Calculated properties

SiO2 (100) [P41212] grown on Ba2BiSbO6 (11-20) [R-3] by r2SCAN+rVV10 with HSE06 band edges => valence offset (film less substrate) -2.84 eV, conduction offset (film less substrate) 2.01 eV
MgSiAs2 (001) [I-42d] grown on InP (100) [F-43m], lattice match 2 by r2SCAN+rVV10 (remark: not checked against measurements) => valence offset (film less substrate) 0.07 eV, conduction offset (film less substrate) 0.46 eV
PtO2 (010) [Pnnm] grown on YBO3 (100) [Cmcm] by r2SCAN+rVV10 with HSE06 band edges => valence offset (film less substrate) 1.18 eV, conduction offset (film less substrate) -3.82 eV
IrF3 (10-14) [R-3c] grown on AlSb (110) [F-43m] by r2SCAN+rVV10 with HSE06 band edges => valence offset (film less substrate) -1.17 eV, conduction offset (film less substrate) 0.50 eV
GaSb (110) [F-43m] grown on CuPN2 (101) [I-42d] by r2SCAN+rVV10 with HSE06 band edges => valence offset (film less substrate) 1.15 eV, conduction offset (film less substrate) -1.53 eV
Si3N4 (10-10) [P63/m] grown on Bi2GeTe4 (0001) [R-3m] by r2SCAN+rVV10 with HSE06 band edges => valence offset (film less substrate) -1.56 eV
Imma NiFe2O4(100) [spinel (110)] on P-4m2 AlInAs2(112) [zincblende (110)] by r2SCAN+rVV10 with HSE06 band edges => valence offset (film less substrate) -1.30 eV, conduction offset (film less substrate) -0.19 eV
CdTe (110) [F-43m] grown on Ba2CaWO6 (112) [I4/m] by r2SCAN+rVV10 with HSE06 band edges => valence offset (film less substrate) 2.52 eV, conduction offset (film less substrate) -0.43 eV
ZnSnAs2 (100) [I-42d] grown on BeTe (100) [F-43m], lattice match 2 by r2SCAN+rVV10 with HSE06 band edges (remark: not checked against measurements) => valence offset (film less substrate) 0.75 eV, conduction offset (film less substrate) -0.99 eV
MgGeAs2 (110) [I-42d] grown on AlInP2 (112) [P-4m2] [zincblende (110)], lattice match 2 by r2SCAN+rVV10 with HSE06 band edges (remark: not checked against measurements) => valence offset (film less substrate) 0.36 eV, conduction offset (film less substrate) -0.32 eV
CdTe (110) [F-43m] grown on InSb (110) [F-43m] by r2SCAN+rVV10 with HSE06 band edges => valence offset (film less substrate) -0.74 eV [measured: the interface of InSb with CdTe: valence band offset = 0.87 eV (InSb's edge is the higher)]
Immm RbO(011) on Fm-3m TmN(100) by r2SCAN+rVV10 with HSE06 band edges (remark: 4f levels left out) => valence offset (film less substrate) 0.39 eV, conduction offset (film less substrate) 2.96 eV
Si (100) [Fd-3m] grown on WS2 (0001) [P63/mmc] by r2SCAN+rVV10 with HSE06 band edges => valence offset (film less substrate) 0.37 eV, conduction offset (film less substrate) -0.02 eV
NdScO3 (001) [Pnma] grown on SrSnO3 (001) [Pnma] by r2SCAN+rVV10 with HSE06 band edges (remark: 4f levels left out) => valence offset (film less substrate) 0.50 eV, conduction offset (film less substrate) 3.04 eV
CuGaTe2 (103) [I-42d] grown on CuAlTe2 (103) [I-42d], lattice match 2 by r2SCAN+rVV10 with HSE06 band edges (remark: not checked against measurements) => valence offset (film less substrate) 0.29 eV, conduction offset (film less substrate) -0.62 eV
Sb2Se3 (100) [Pnma] grown on ZnIn2Se4 (100) [I-4] by r2SCAN+rVV10 with HSE06 band edges => valence offset (film less substrate) 1.30 eV, conduction offset (film less substrate) 0.82 eV
Cu2HgSiS4 (010) [Pmn21] grown on Sr3As4 (010) [Fdd2] by r2SCAN+rVV10 with HSE06 band edges => valence offset (film less substrate) -0.60 eV, conduction offset (film less substrate) -0.09 eV
Ag2O3 (010) [Fdd2] grown on GeS (001) [Pnma] by r2SCAN+rVV10 with HSE06 band edges => valence offset (film less substrate) -0.39 eV, conduction offset (film less substrate) -0.38 eV
GeO2 (110) [P42/mnm] grown on InGaP2 (100) [P-4m2] [zincblende (110)] by r2SCAN+rVV10 with HSE06 band edges => valence offset (film less substrate) -2.07 eV, conduction offset (film less substrate) -0.10 eV
AgInSe2 (101) [I-42d] grown on BiI3 (01-12) [R-3] by r2SCAN+rVV10 with HSE06 band edges => valence offset (film less substrate) 1.01 eV
Ge (100) [Fd-3m] grown on Sr3V2O8 (0001) [R-3m] by r2SCAN+rVV10 with HSE06 band edges => valence offset (film less substrate) 3.95 eV, conduction offset (film less substrate) -0.61 eV
Pbca PdS2(001) on I41/amd ScVO4(101) by r2SCAN+rVV10 with HSE06 band edges => valence offset (film less substrate) 1.90 eV, conduction offset (film less substrate) -1.33 eV
GaAs (100) [F-43m] grown on GaP (100) [F-43m], lattice match 2 by r2SCAN+rVV10 with HSE06 band edges => valence offset (film less substrate) 0.53 eV
GaSb (110) [F-43m] grown on ZnSnSb2 (110) [I-42d] by r2SCAN+rVV10 with HSE06 band edges (remark: not checked against measurements) => valence offset (film less substrate) -0.06 eV, conduction offset (film less substrate) 0.19 eV
MgWO4 (110) [P2/c] grown on Gd2Ti2O7 (110) [Fd-3m] by r2SCAN+rVV10 with HSE06 band edges (remark: 4f levels left out) => valence offset (film less substrate) -0.22 eV, conduction offset (film less substrate) 0.10 eV
P-62m NaO(0001) on Pnma SrCO3(001) by r2SCAN+rVV10 with HSE06 band edges => valence offset (film less substrate) 1.98 eV, conduction offset (film less substrate) -0.44 eV
AlO2H (100) [Pnma] grown on GeSe (100) [Pnma] by r2SCAN+rVV10 with HSE06 band edges => valence offset (film less substrate) -3.03 eV, conduction offset (film less substrate) 3.49 eV
MnS (100) [Fm-3m] grown on Ta3I7 (001) [Cmce] by r2SCAN+rVV10 with HSE06 band edges => valence offset (film less substrate) 0.59 eV, conduction offset (film less substrate) 2.16 eV
SiGe (110) [F-43m] grown on Ga2AsP (112) [P-4m2] [zincblende (110)], lattice match 2 by r2SCAN+rVV10 with HSE06 band edges (remark: not checked against measurements) => valence offset (film less substrate) 0.49 eV, conduction offset (film less substrate) -0.26 eV
AlInN2 (110) [Pmc21] [wurtzite (10-10)] grown on AgScSe2 (10-10) [P-3m1] by r2SCAN+rVV10 with HSE06 band edges => valence offset (film less substrate) -1.47 eV, conduction offset (film less substrate) -0.31 eV
GaBO3 (10-11) [R-3c] grown on GeTe (100) [Fm-3m] by r2SCAN+rVV10 with HSE06 band edges => valence offset (film less substrate) -4.74 eV, conduction offset (film less substrate) 1.29 eV
Pnnm OsP2(010) on R-3c InBO3(10-14) by r2SCAN+rVV10 with HSE06 band edges => valence offset (film less substrate) 1.68 eV, conduction offset (film less substrate) -1.71 eV